crystal	symmetry	case	theory	remark	result
gaseous LaH(NHMe)2	-	name: hydridobis(methylamido)lanthanum	G0W0@ωB97X-D3(BJ)//ωB97X-D3(BJ)	not checked against measurements	binding energy of occupied level 1 counted down from the HOMO, degenerate levels counted once 8.1 eV; binding energy of occupied level 2 counted down from the HOMO, degenerate levels counted once 8.2 eV; binding energy of occupied level 3 counted down from the HOMO, degenerate levels counted once 8.5 eV; binding energy of occupied level 4 counted down from the HOMO, degenerate levels counted once 10.6 eV; binding energy of occupied level 5 counted down from the HOMO, degenerate levels counted once 13.6 eV; binding energy of occupied level 6 counted down from the HOMO, degenerate levels counted once 14.5 eV
Ti2AlC	P63/mmc	(11-20) surface, MAX-phase structure, 12.2 Å slab, relaxed in the 1×1 cell, cut between atomic planes 1.53 Å apart, with Ti, Al and C outermost on both sides, for the C atom 1.44 Å below the outermost atom	r2SCAN	may depend on the slab's thickness; r2SCAN probably overstates the clean faces' magnetism	outward displacement from the ideal bulk position 0.06 Å; lateral displacement relative to the bulk-terminated position 0.00 Å; Bader effective charge Q -2.08 e; shortest carbon-titanium distance 2.059 Å; on-site magnetic moment m 0.02 μB
the gas-phase ligand exchange ScHCl2 + AlH3 → ScH2Cl + AlH2Cl	-	-	ωB97X-D3(BJ)	-	reacting Sc-Cl bond length in reactant 1 2.28 Å; Mayer bond order of the first reactant's reacting scandium–chlorine bond 1.05; q_Hirshfeld(Sc) in the first reactant 0.71 e; length of the aluminum–hydrogen bond that reacts in the second reactant 1.59 Å; MBO(Al–H) for the reacting bond in the second reactant 0.95; Al Hirshfeld charge (reactant 2) 0.49 e
monoclinic HfO₂, space group P21/c, with Al on 9.38% and V on 9.38% of cation sites	-	stress-free, one quasi-random Hf26Al3V3O64 cell	LDA	not checked against measurements	smallest pseudocubic lattice constant 5.008 Å; intermediate edge length of the pseudocubic cell 5.026 Å; largest of the three pseudocubic cell lengths 5.246 Å
interstitial H near Si₃N₄ on polar GaN faces	-	2.7 Å into the amorphous Si3N4 from interface 1, the Ga face, (0001), of GaN against Si3N4, bonded to 1 N at charge +2, bonded to 1 Si at charge -1	r2SCAN	one site in one model; one charge is only metastable; the defect moves or rebonds away from this site; the H stays a proton, with its electrons on the stack's own atoms; the same calculation in HSE06 missed its lab check	Fermi level position above the GaN VBM where the stable charge state changes between +1 and 0 2.68 eV
gas-phase dissociative electron attachment e⁻ + Hnacnac → CH3NC(CH3)CHC(CH3)NH⁻ + CH3	-	parent molecule: N,N'-dimethyl-2,4-pentanediimine (enamine)	CCSD(T)//ωB97X-D3(BJ)	not checked against measurements	thermodynamic threshold energy at 0 K 1.19 eV
uncharged aqueous species [Ca(H₂SiO₄)(H₂O)₆]	-	capped octahedral, singlet, ligand bound by 1 O, protonated at O ×2; ligand, in any protonation state: silicate	B3LYP-D4/C-PCM with no outer waters	-	Ca–O(ligand) bond length 2.306 Å; shortest calcium–water bond length 2.409 Å; greatest calcium–oxygen bond length to an aqua ligand 2.610 Å
baddeleyite-type hafnia	-	Ta-Al pair (Ta_Hf–Al_Hf), charge -1, spin 1/2, about C1 symmetry, nucleus: O with 1 Ta at 2.03 Å and 2 Hf at 2.08 to 2.09 Å, 2.03 Å from the atom with the most spin	HSE06	-	¹⁷O principal hyperfine coupling constant (smallest in magnitude) -5.87 MHz; principal component of A(¹⁷O) with the second-largest magnitude 7.50 MHz; oxygen-17 hyperfine interaction tensor eigenvalue farthest from zero 7.58 MHz; core spin-polarisation contribution to A_iso(¹⁷O) 1.68 MHz
N₂H₄* dissociation to NH₂NH* and H* on the Mo(321) surface at a Cp precoverage of 2.4 nm⁻²	-	1.67 nm² cell	RPBE//rev-vdW-DF2	the layer has a lower arrangement that the search missed; the clean surface's cell may differ in width	E_TS(covered) − E_TS(clean), both relative to the gas phase 0.30 eV
product complex (PC) of the gas-phase protolysis reaction RhF₆ + CH₃C(O)OH → Rh(CH₃C(O)O)F₅ + HF	-	quartet	ωB97X-D3(BJ)	-	entropy minus the summed entropies of the isolated reactants, all at 1 bar and 298 K -127.5 J/(mol K); Hirshfeld partial charge summed over the first reactant's atoms -0.44 e; fragment spin population of reactant 1 2.02
bulk SnF4	I4/mmm	etch reaction SnF4(s) + 3 H2O(g) → SnF(OH)3(g) + 3 HF(g)	RPBE//r²SCAN+rVV10	only r2SCAN+rVV10 has a lab check's verdict	ΔE_rxn per atom removed (overall reaction) 1.11 eV
W diffusion along the fcc Rh Σ3[11̄0](111) STGB	-	-	r2SCAN	this method missed its lab check	energy of substitutional W above the most favourable W configuration there 0.00 eV; energy of substitutional W paired with an Rh-site vacancy, relative to the lowest-energy W state there 1.47 eV
a-Si:H supercell of composition H₁₂Si₁₀₈ (hydrogen atomic fraction 10%)	-	reaction Si-H + HBr → Si-Br + H2 of one molecule with one Si-H bond, at one 1.5 Å bond picked as typical, with the attacked Si bonded to H at 1.50, Si at 2.38, Si at 2.39 and Si at 2.41 Å, and the leaving H to 1 Si	r²SCAN+rVV10	this method missed its lab check on reaction energies; a learned potential made the glass; some cells of the glass have a lower form	Gibbs free energy of reaction at 25 °C with the byproduct released to the gas phase and each gas at 1 bar 0.04 eV; Gibbs free energy of reaction at 400 °C with the byproduct released to the gas phase and each gas at 1 bar 0.14 eV; Gibbs free energy of reaction at 900 °C with the byproduct released to the gas phase and each gas at 1 bar 0.24 eV
amorphous Ga-Zn oxide (Ga:Zn = 2:1)	-	O atom (bonded to 3 Ga and 1 Zn; 3.40 Å from the defect) at an O vacancy (charge +2; the missing O was bonded to 2 Ga and 2 Zn; nearest metals Ga at 2.2 Å, Zn at 2.4 Å, Ga at 2.4 Å, Zn at 2.7 Å and Zn at 2.8 Å)	LAK on r²SCAN geometries	such values missed their lab check; a learned potential made the glass	¹⁷O quadrupole coupling C_Q (eQV_zz/h) 1.54 MHz
intermediate complex in the ligand exchange WOF₄ + BCl₃ → WOClF₃ + BCl₂F in the gas phase	-	singlet, with both the old and the new bonds	ωB97X-D3(BJ)	-	r_B–F (bond formed during the reaction) 1.57 Å; boron-fluorine bond order from Mayer analysis for the bond that the reaction forms 0.61
SiH₃SiH* → SiH₃* + SiH* on Si/Ti-terminated Ti₅Si₃(0001)	-	-	optB88-vdW//rev-vdW-DF2	not checked against measurements; the program warned about an electronic state	reaction energy with each species adsorbed separately -1.04 eV
interfacial Co in a coherent heterostructure of Cu(111) and two h-BN layers	-	one solute atom per 0.66 nm², matched at 1:1 surface cells, rotated by 0°, BN strained by 0.7% and 0.7%	r²SCAN+rVV10	not checked against measurements; an idealized interface, with no sites tried inside the BN	E_seg^FS, solute from a bulk substitutional site in Cu to the Cu fracture surface (negative = binding) 0.01 eV
bare Ru(0001)	-	band of the symmetric N-C stretch of CH3 bonded to N (one mode per cell) at the reacting site after the step SiMe3* → SiMe2* + Me* (earlier: SiMe3(NMe2) dissociates at its bond to NMe2), 1.0 nm² cell	rev-vdW-DF2	such values missed their lab check in r2SCAN+rVV10; the product may have lower forms	band position (harmonic approximation) 901 1/cm
nickel monosilicide	Pnma	bound Br–vacancy pair, with the vacancy on the Si site,, Br next to 6 Ni and 2 Si	r2SCAN	-	smallest ħω of the three localized Br modes in a rigid host lattice 19 meV; Br LVM energy (middle of 3 modes, fixed host) 21 meV; ħω_max of the three Br modes (fixed host) 23 meV
near-interface V_Ge in a SiO₂/Si₀.₇₅Ge₀.₂₅(110) stack (Si₀.₇₅Ge₀.₂₅ strained to the Si lattice)	-	6.8 Å into the Si0.75Ge0.25 from interface 1, at a site bonded to 1 Ge + 3 Si, Fermi level at the VBM of Si0.75Ge0.25, against Ge	HISS	one site in one model; the defect moves or rebonds away from this site; not checked against measurements	defect formation energy in charge state -3 7.39 eV
In-Ga-O in the amorphous phase (In:Ga at. ratio 1:2)	-	Ga atom (bonded to 4 O at 1.81 to 1.87 Å), defect-free, quenched sample 6	r2SCAN	such values missed their lab check; a learned potential made the glass	NQCC C_Q for Ga-71 17.0 MHz; quadrupole asymmetry parameter η 0.59
amorphous InGaZnO₄ surface with 6.9 OH groups per nm²	-	band of the Hf-O stretch of O bonded to Hf and two Zn (mixed with the symmetric Zn-O stretch of O bonded to Hf and two Zn; one mode per cell) at the reacting site before the step O-HfCl3* + H2O → O-HfCl2(OH)* + HCl (earlier: HfCl4 binds at O-H and loses Cl as HCl), 1.2 nm² cell	r²SCAN+rVV10	not checked against measurements; one small patch, and a learned potential made the glass; other bonds also changed, which the equation doesn't show	infrared band strength per cell for out-of-plane polarisation 84 km/mol
an O vacancy near the interface of amorphous SiO2 on amorphous InGaZnO4 (model 2)	-	5.7 Å into the amorphous SiO2 from interface 2	HISS	one site in one model; a metastable level in HSE06; a lower state of another sort isn't counted; the same calculation in HSE06 missed its lab check	(+2/+1) charge transition level above the VBM of amorphous InGaZnO₄ 3.35 eV
α-Al₂O₃(0001) hydroxylated to 15.3 bridging OH/nm²	-	reaction O-ZnEt* + H2O → O-Zn(OH)* + C2H6 (co-reactant's ligand exchange; following O-H* + ZnEt2 → O-ZnEt* + C2H6; the grafted Zn is bonded to one O and two OH of the surface), 1.37 nm² cell	transition-state theory on HSE06-D3(BJ)//r²SCAN+rVV10	r2SCAN+rVV10 missed its lab check on barriers; the reference surface relaxed to a lower form	lg(k/s⁻¹) for passage over the barrier from the adsorbed state at 300 °C 1.4; lg(k/s⁻¹) for passage over the barrier from the adsorbed state at 400 °C 3.1
diamond cubic Si	Fd-3m	C on Si's site next to S on Si's site, net spin 1 μB at charge +1 and 0 μB at charge 0	r2SCAN	from an extrapolated curve; such barriers missed their lab check, and real ones can be far lower	classical hole-capture energy barrier from the crossing of the configuration-coordinate curves, initial charge 0 0.05 eV
missing Mo atom near the interface between an amorphous HfO₂ overlayer and monolayer MoS₂	-	3.0 Å into the monolayer MoS2 from interface 1, at a site bonded to 6 S, Fermi level at the VBM of monolayer MoS2, against bcc Mo	HSE06+D3(BJ)	one site in one model; includes a wider rearrangement of the stack; the carrier is trapped on other atoms nearby; not converged with the cell's size; a hybrid's energy for a metal is a doubtful reference; not checked against measurements	defect formation energy in charge state +3 4.25 eV; defect formation energy in charge state +1 5.88 eV; defect formation energy in charge state 0 7.25 eV
amorphous phase of In-Ga-Zn-O with 2:1:1 cation stoichiometry	-	Ga atom (bonded to 5 O; 3.46 Å from the defect) at interstitial H (charge +1; as a hydroxyl; nearest metals Ga at 2.4 Å, Ga at 2.6 Å, Ga at 2.8 Å, In at 3.1 Å and Zn at 3.1 Å)	r2SCAN	such values missed their lab check; a learned potential made the glass	NQCC C_Q for Ga-71 20.7 MHz; quadrupole asymmetry parameter η 0.62
β-silicon nitride	P6₃/m	Rh interstitial (Rhᵢ), charge +2, spin 1/2, about Ci symmetry, nucleus: N with 3 Si at 1.78 to 1.80 Å and 1 Rh at 2.29 Å, 2.29 Å from the atom with the most spin, mean of 2 alike, the lower in isotropic coupling's size of 2 such	DD-PBE0 on HSE06 geometries	-	¹⁴N isotropic hyperfine coupling constant 3.03 MHz; dipolar hyperfine coupling T of ¹⁴N (A∥ = A_iso + 2T) 0.52 MHz; net spin within the atom's Voronoi cell 0.004 electrons
amorphous Ga-Zn oxide (Ga:Zn = 1:5)	-	Zn atom (bonded to 4 O at 1.91 to 2.23 Å), defect-free, quenched sample 4	HSE06 on r²SCAN geometries	such values missed their lab check; a learned potential made the glass	⁶⁷Zn NQCC (C_Q) 29.7 MHz
bare Ga₂O₃(010) in its β phase	-	ordered monolayer of the carboxylic acid C5H10O2 (R-COOH → RCOO* + H*, R = butyl, H* on a surface anion), 4.37 molecules per nm², 3 per cell	optB88-vdW on rev-vdW-DF2 geometries	not checked against measurements; the uncoated surface has a lower, rebuilt form	reaction energy per molecule relative to the uncoated surface and gas-phase molecules (negative = favorable) -2.87 eV
C	Fd-3m	O on C's site next to a vacancy of C, in its lowest form at each charge	r2SCAN	-	relaxation volume ΔV_rel of the 0 charge state 0.6 Å3; formation energy sensitivity to equibiaxial tensile strain in the (001) plane for the defect with charge 0, ∂E_form/∂ε -33 meV/%; rate of change of the formation energy with uniaxial-stress tensile strain along [110], q = 0, lowest value over orientations -38 meV/%; strain derivative of the defect formation energy for uniaxial stress along [110] (tensile strain positive), charge state 0, maximum over defect orientations 6 meV/%
rutile TiO2 with 1 Er for Ti and 1 Ta for Ti in 16 formula units	-	lowest arrangement found, stress-free, space group Cm, the ideal rutile cell's axes a ≤ b	LDA	not checked against measurements; the rutile cell can't hold a distortion that may lower it	a 4.585 Å; b-axis lattice constant 4.585 Å; length of lattice vector c 2.960 Å; cell volume divided by the number of formula units 31.12 Å3; largest deviation of α, β or γ from 90° 0.4 °